Al1 Rh2 Zn1 (P4/mmm, tetragonal) / r²SCAN / room-temperature resistivity 3.4 μΩ-cm
AlB2-type ZrB2 (P6/mmm) / r²SCAN / room-temperature resistivity 5.2 μΩ-cm; vs experiment: resistivity = 9.2 μΩ cm (298 K)
Cu3 Ru5 (P6̄m2, hexagonal), at the lattice parameters of Ru₅Pt₃ / GGA-PBEsol / room-temperature resistivity 16.5 μΩ-cm
La1 Ni1 Ru1 (Imma, orthorhombic) / GGA-PBEsol / room-temperature resistivity 34.2 μΩ-cm
Ir1 Ti2 V2 (I4/mmm, tetragonal) / GGA-PBEsol / room-temperature resistivity 32.3 μΩ-cm
Ba1 In1 Pd1 Sn1 (R3m, rhombohedral) / GGA-PBEsol / room-temperature resistivity 36.0 μΩ-cm
Ga3 Hf1 Zn3 (R3̄m, rhombohedral), at the lattice parameters of VZn₃Ga₃ / GGA-PBEsol / room-temperature resistivity 15.0 μΩ-cm
Ta3 W2 (I4/mmm, tetragonal) / GGA-PBEsol / room-temperature resistivity 8.7 μΩ-cm; vs experiment: Ta0.6W0.4 (alloy, Im-3m): resistivity = 31 μΩ cm (polycrystal, powder metallurgy, read from smoothed curve)
In1 Rh1 Zn2 (I4̄m2, tetragonal) / r²SCAN / room-temperature resistivity 25.0 μΩ-cm
Cu1 Ga2 La1 Zn1 (I4̄m2, tetragonal) / r²SCAN / room-temperature resistivity 16.1 μΩ-cm
Pt2 Si2 Zn1 (C2/m, monoclinic) / GGA-PBEsol / room-temperature resistivity 23.3 μΩ-cm
Au1 In2 Nb1 (P4/mmm, tetragonal), at the lattice parameters of NbCuIn₂ / GGA-PBEsol / room-temperature resistivity 10.0 μΩ-cm
orthorhombic NiSi (Pnma, orthorhombic) / r²SCAN / room-temperature resistivity 9.1 μΩ-cm; vs experiment: resistivity = 20.2 μΩ cm (293 K)
Ag1 Al2 Cu1 (Pmm2, orthorhombic), at the lattice parameters of AgCuZn₂ / GGA-PBEsol / room-temperature resistivity 8.3 μΩ-cm
C15 Laves phase TaV₂ / r²SCAN (remark: doubtful) / room-temperature resistivity 110.8 μΩ-cm
Ag3 Pt1 (Pm3̄m, cubic) / r²SCAN / room-temperature resistivity 2.6 μΩ-cm
Ti2HfC (P63/mmc), on the lattice of Ti2AlC / r²SCAN / room-temperature resistivity 33.4 μΩ-cm
Ir1 La1 P1 (I4₁md, tetragonal) / GGA-PBEsol / room-temperature resistivity 122.7 μΩ-cm
Ga1 Hf1 Ni4 (Cmmm, orthorhombic) / r²SCAN / room-temperature resistivity 15.1 μΩ-cm
Hf1 Ir1 Mg1 Zn1 (F4̄3m, cubic), at the lattice parameters of MgTiIrZn / r²SCAN / room-temperature resistivity 24.6 μΩ-cm
Mo1 P2 V1 (Imm2, orthorhombic) / r²SCAN / room-temperature resistivity 23.5 μΩ-cm
In1 Ir2 Zr1 (Pmmm, orthorhombic) / GGA-PBEsol / room-temperature resistivity 11.2 μΩ-cm
Au1 Ca2 Mg3 (R3̄m, rhombohedral) / r²SCAN / room-temperature resistivity 14.2 μΩ-cm
Cu1 La2 Sr1 (P4mm, tetragonal), at the lattice parameters of SrLa₂Ag / GGA-PBEsol / room-temperature resistivity 90.9 μΩ-cm
Ge1 Sc2 (P4/nmm, tetragonal) / GGA-PBEsol / room-temperature resistivity 61.5 μΩ-cm
In2 N1 Zr2 (R3̄m, rhombohedral) / GGA-PBEsol / room-temperature resistivity 28.6 μΩ-cm
Al2 Sr1 Y1 (Fm3̄m, cubic) / GGA-PBEsol / room-temperature resistivity 36.5 μΩ-cm
Ag5 La1 (F4̄3m, cubic) / GGA-PBEsol / room-temperature resistivity 36.4 μΩ-cm
Cu1 Pt2 (C2/c, monoclinic), at the lattice parameters of Al₂Cu / r²SCAN / room-temperature resistivity 25.9 μΩ-cm
NbAl5 (P6322) / GGA-PBEsol / room-temperature resistivity 71.8 μΩ-cm
RhGa (Pm-3m), on the lattice of CoGa / GGA-PBEsol / room-temperature resistivity 5.7 μΩ-cm
Ru2 Si2 Sr1 Y1 (P4mm, tetragonal), at the lattice parameters of LaYRu₂Si₂ / r²SCAN / room-temperature resistivity 75.0 μΩ-cm